Computed values

glassy InGaZnO4, reaction Ga-O + NH3 → Ga-NH2 + H-O of one molecule with one Ga-O bond, at one 1.91 Å bond between the attacked Ga (bonded to 5 O) and the leaving O (bonded to 2 Ga and 1 In, at 104° and 105° to the bond), selected for its low transition state by r²SCAN+rVV10 (remark: a learned potential made the glass) => computed zone-centre energy gap of the cell prior to the molecule's arrival 1.43 eV, computed cell bandgap at the Γ point with the molecule adjacent, prior to reaction 1.50 eV, computed HOMO–LUMO gap of the transition-state cell at Γ 1.30 eV, computed Γ–Γ gap of the periodic cell in the product configuration 1.37 eV
hydrogenated amorphous silicon, with 10% H (modelled as H12Si108), reaction Si-Si + HBr → Si-Br + H-Si of one molecule with one Si-Si bond, at one 2.29 Å bond picked as typical, with the attacked Si bonded to 1 H and 3 Si, and the leaving Si to 4 Si at angles of 103°, 113° and 123° to the bond by r²SCAN+rVV10 (remark: a learned potential made the glass; the attacked bond doesn't fully break) => computed HOMO–LUMO gap of the transition-state cell at Γ 1.11 eV, computed Γ–Γ gap of the periodic cell in the product configuration 1.06 eV
glassy WO3, reaction W-O + H2 → W-H + H-O of one molecule with one W-O bond, for one 1.69 Å W–O bond taken as typical, the attacked W having 5 O neighbours and the leaving O having 1 W neighbours by PBE0-D3(BJ) on r²SCAN+rVV10 geometries (remark: a learned potential made the glass; its cells are open ones, with large voids) => computed zone-centre energy gap of the cell prior to the molecule's arrival 4.51 eV, computed cell bandgap at the Γ point with the molecule adjacent, prior to reaction 4.54 eV
glassy Si4O5N2, reaction Si-N + HBr → Si-Br + H-N of one molecule with one Si-N bond, cleavage of one typical 1.73 Å bond between the attacked Si (bonded to 3 O, 1 N) and N (bonded to 3 Si, at 111° and 117° to the cleaved bond) by r²SCAN+rVV10 (remark: a learned potential made the glass; the attacked bond doesn't fully break) => computed Γ–Γ gap of the periodic cell in the product configuration 4.55 eV
glassy HfSiO4, reaction Si-O + H2S → Si-SH + H-O of one molecule with one Si-O bond, representative scissile bond of 1.62 Å, attacked Si center 4-fold coordinated by O, departing O 2-fold by Si with a bond angle of 138° by PBE0-D3(BJ) on r²SCAN+rVV10 geometries (remark: a learned potential made the glass) => computed zone-centre energy gap of the cell prior to the molecule's arrival 6.57 eV, computed cell bandgap at the Γ point with the molecule adjacent, prior to reaction 4.56 eV, computed HOMO–LUMO gap of the transition-state cell at Γ 5.17 eV, computed Γ–Γ gap of the periodic cell in the product configuration 5.62 eV
glassy La2Hf2O7, reaction La-O + HF → La-F + H-O of one molecule with one La-O bond, at a representative 2.55 Å La–O bond, with the attacked La coordinated by 8 O, and the leaving O by 1 Hf and 3 La at 90°, 102° and 103° to that bond by PBE0-D3(BJ) on r²SCAN+rVV10 geometries (remark: a learned potential made the glass; the molecule falls apart with no barrier; the attacked bond doesn't fully break) => computed Γ–Γ gap of the periodic cell in the product configuration 6.08 eV
densified amorphous SiO2 network, reaction Si-O + HCl → Si-Cl + H-O of one molecule with one Si-O bond, single 1.65 Å bond picked for low TS energy, attacked Si 4-fold coordinated by O, leaving O 2-fold coordinated by Si, bond angle at that O 116° by r²SCAN+rVV10 (remark: the glass is a bond-switching model) => computed zone-centre energy gap of the cell prior to the molecule's arrival 6.20 eV, computed cell bandgap at the Γ point with the molecule adjacent, prior to reaction 5.94 eV, computed HOMO–LUMO gap of the transition-state cell at Γ 5.62 eV, computed Γ–Γ gap of the periodic cell in the product configuration 5.88 eV
Si32P4O74 model of phosphosilicate glass with one phosphorus atom per eight silicon atoms, reaction Si-O + CH3OH → Si-OCH3 + H-O of one molecule with one Si-O bond, single reaction site chosen for low ETS and low E_product, 1.63 Å bond, first shell of attacked Si: 4 O, of leaving O: 2 Si, θ(Si–O–Si) = 126° by r²SCAN+rVV10 (remark: the glass is a bond-switching model) => computed zone-centre energy gap of the cell prior to the molecule's arrival 5.94 eV, computed cell bandgap at the Γ point with the molecule adjacent, prior to reaction 4.70 eV, computed HOMO–LUMO gap of the transition-state cell at Γ 5.73 eV, computed Γ–Γ gap of the periodic cell in the product configuration 5.95 eV
glassy La2O3, reaction La-O + HBr → La-Br + H-O of one molecule with one La-O bond, at one 2.36 Å bond selected for low product energy, attacked La coordinated by 6 O, leaving O by 3 La, La–O–La angles of 105° and 114° to the breaking bond by PBE0-D3(BJ) on r²SCAN+rVV10 geometries (remark: a learned potential made the glass; the molecule falls apart with no barrier; the attacked bond doesn't fully break) => computed Γ–Γ gap of the periodic cell in the product configuration 5.42 eV
glassy Zr2Al2O7, reaction Zr-O + HCl → Zr-Cl + H-O of one molecule with one Zr-O bond, at a representative 2.18 Å Zr–O bond, with the attacked Zr coordinated by 7 O, and the leaving O by 1 Al and 3 Zr at 99°, 99° and 131° to that bond by PBE0-D3(BJ) on r²SCAN+rVV10 geometries (remark: a learned potential made the glass; the molecule falls apart with no barrier; the attacked bond doesn't fully break) => computed Γ–Γ gap of the periodic cell in the product configuration 5.91 eV
amorphous Ga2O3, reaction Ga-O + HF → Ga-F + H-O of one molecule with one Ga-O bond, at one 2.01 Å bond picked as typical, with the attacked Ga bonded to 6 O, and the leaving O to 3 Ga at angles of 107° and 131° to the bond by PBE0-D3(BJ) on r²SCAN+rVV10 geometries (remark: a learned potential made the glass; the molecule falls apart with no barrier; the attacked bond doesn't fully break) => computed Γ–Γ gap of the periodic cell in the product configuration 4.37 eV